crystal	space group	case	method	remark	surface energy [J m⁻²]
AuAg3(11-20) surface	R-3m, #166	t_film = 4.3 Å	EAM (force field)	-	1.12
rutile GeO2(100) surface	P4_2/mnm, #136	t_film = 4.4 Å	PBE+D3	doubtful: it includes the strain energy of another functional's geometry	1.01
Cr2SbTe	P-6m2	(11-20) surface, 6.0 Å film	MACE-MPA-0 (machine-learned potential)	-	0.71
In3P2Sb	I-4m2	(100) surface, 8.6 Å film	MACE-MPA-0 (machine-learned potential)	-	0.45